Simulation summary

Calculations on MoWCo4 (F-43m) with r²SCAN yield an average DOS within approximately ±0.4 eV of the Fermi level of 1.059 states/eV per atom, a spin polarization near the Fermi level of -23.76 % and a maximum site-projected spin moment of 1.735 μ_B.